r2SCAN+rVV10 gives SnInCdCl5 (space group C2/c) an E_hull of 112 meV atom⁻¹, an E_coh of 2.90 eV per atom, a mass density of 3.55 g/cm^3 and a formation energy per atom including spin-orbit coupling of -1.148 eV per atom.
r2SCAN+rVV10 gives HgAg2ICl3 (space group Cm) an energy separation ΔE to the next valence band of 0.12 eV.
r2SCAN+rVV10 gives Th2PuSe3 (space group P-3m1) a 6d-projected local density of states at the Fermi level per eV per thorium atom of 0.53, a 5f-projected local density of states at the Fermi level per eV per thorium atom of 0.43, a 6d-projected local density of states at the Fermi level per eV per plutonium atom of 0.43, a 5f-projected local density of states at the Fermi level per eV per plutonium atom of 1.53 and a 4p-projected local density of states at the Fermi level per eV per selenium atom of 0.050.
r2SCAN+rVV10 predicts that AgTe5 (space group Cm) has an interband imaginary permittivity ε″ at 3 eV of 16 and an interband imaginary permittivity ε″ at 5 eV of 4.6.
r2SCAN+rVV10 gives HgCuCsSe2 (space group Cmme) a magnitude of CQ(Cu) of 52.0 MHz, a frequency of the uppermost Cu NQR line of 26.4 MHz, an electric field gradient Vzz at Se of -9.66 ×10²¹ V/m² and a Se quadrupolar asymmetry parameter ηQ of 0.85.
DFT-HSE06 gives Sr2H3B5O11 (space group C2) a calculated smallest direct band-gap energy Eg,dir of 7.47 eV and a calculated band gap in the presence of spin-orbit coupling of 7.38 eV.
DFT-r2SCAN predicts that AuCuPtMg3Y3 (space group P-6) has a Re(ε) at 633 nm of -8.4 and an imaginary dielectric function ε2(633 nm) of 18.
r2SCAN+rVV10 shifted to the HSE06 gap gives PdCs2Sb2 (space group Cmcm) an index of refraction along a at a wavelength of 589 nm of 3.41, a n (E ∥ b, λ = 589 nm) of 2.99 and a RI at 589 nm (along c) of 3.08.
DFT-r2SCAN gives LaAl11 (space group I41/amd) an elastic stiffness C11 of 123 GPa, an elastic stiffness C12 of 67.4 GPa, an elastic stiffness C13 of 59.8 GPa, an elastic stiffness C33 of 114 GPa, an elastic stiffness C44 of 26.0 GPa and an elastic stiffness C66 of 33.9 GPa.
DFT-r2SCAN gives Cu2La3Ge4 (space group C2/m) a Cu–Ge nearest-neighbor distance of 2.38 Å, a La–Cu nearest-neighbor distance of 3.17 Å and a La–Ge nearest-neighbor distance of 3.22 Å.
r2SCAN+U predicts that NiCo3P4O16 (space group Pm) has an elastic shear modulus of 56.4 GPa, an E of 132 GPa, a Poisson's ratio ν of 0.17, a mass density of 3.90 g/cm^3, a bulk modulus of elasticity of 64.2 GPa and a universal elastic anisotropy (AU) of 0.32.
DFT-r2SCAN predicts that Sc3Pd4Cu (space group R-3m) has an unscreened Drude plasma energy of 5.29 eV, a minimum principal-axis bare plasma energy ħω_p,min of 5.16 eV, a first (lowest) plasmon energy of 10.50 eV, a plasmonic figure of merit −ε′/ε″ at 633 nm of 0.16, a solar absorptance of an opaque sample of 39 % and a visible transmittance T_vis at a film thickness of 10 nm of 44 %.
r2SCAN shifted to the HSE06 gap gives Eu2SiO7C (space group P-1) a direct absorption onset at α = 1 μm⁻¹ of 2.93 eV, a calculated onset–gap separation (E_onset − E_gap) of 0.04 eV, a direct absorption onset at α = 10 μm⁻¹ of 2.99 eV, a direct absorption coefficient at 589 nm of 0.00 per μm and a η_max of an ideal 0.5 μm thick solar cell (direct transitions only) of 5.3 %.
DFT-r2SCAN predicts that Pt4TaSc (space group C2/m) has a position of the reflectivity dip of 630 nm and a dip reflectivity R_dip of 47 %.
DFT-r2SCAN gives In6IrSr (space group Pmma) an Ir 5d electron count per atom (filled states) of 8.1, a DOS-weighted average of E − EF over occupied Ir 5d states of -3.04 eV, an In 5s electron count per atom (filled states) of 1.1, a DOS-weighted average of E − EF over occupied In 5s states of -5.70 eV, an In 5p electron count per atom (filled states) of 2.1 and a DOS-weighted average of E − EF over occupied In 5p states of -3.37 eV.
DFT-r2SCAN predicts that AgCaSi2 (space group Cmcm) has a position of the reflectivity dip of 490 nm and a dip reflectivity R_dip of 40 %.
DFT-r2SCAN gives IrNa5O6 (space group C2/m) a mean net atomic charge of Na from Bader analysis of 0.87 e, a mean net atomic charge of Ir from Bader analysis of 2.39 e and a mean net atomic charge of O from Bader analysis of -1.12 e.
DFT-r2SCAN predicts that Ga5IrZr3 (space group P-62m) has an optical reflectivity R at 450 nm of 50 %, an optical reflectivity R at 550 nm of 52 %, an optical reflectivity R at 633 nm of 52 % and an optical reflectivity R at 650 nm of 52 %.
DFT-r2SCAN gives lead bromapatite (Pb5P3O12Br) a first-order pressure coefficient of the electronic gap of -33.4 meV/GPa, a calculated bandgap volume deformation potential αV of 1.89 eV, a calculated derivative of the smallest direct gap with respect to ln V of 1.17 eV and a bulk modulus of elasticity of 56.7 GPa.
DFT-r2SCAN predicts that MgCs3F5 (space group I4/mcm) has a volume of 22.3 Å³ per atom.
DFT-HSE06 gives RbHI (space group C2/m) a calculated band-gap energy of 5.26 eV.
DFT-r2SCAN gives Au6AgPt (space group P4/mmm) a plasma energy of 6.36 eV, an rms Fermi velocity ⟨v_F²⟩^(1/2) of 10.1 ×10⁵ m/s, a resistivity–mean free path product (ρλ) of 13.6 ×10⁻¹⁶ Ω m², a minimum plasma energy ħω_p of 5.82 eV, a largest principal value of ωp of 6.62 eV and a resistivity–mean free path product along the best axis of 12.7 ×10⁻¹⁶ Ω m².
DFT-r2SCAN gives ordered In0.5Ga0.5N (space group I-42d) a magnitude of CQ(Ga) of 5.21 MHz, a frequency of the uppermost Ga NQR line of 2.60 MHz, an electric field gradient Vzz at N of -0.31 ×10²¹ V/m², a N quadrupolar asymmetry parameter ηQ of 0.65, a magnitude of CQ(N) of 0.154 MHz and a frequency of the uppermost N NQR line of 0.140 MHz.
DFT-r2SCAN gives Pd2Gd2O7 (space group Fd-3m) an E_hull of 0.0 meV atom⁻¹, an E_coh of 5.36 eV per atom and a mass density of 7.93 g/cm^3.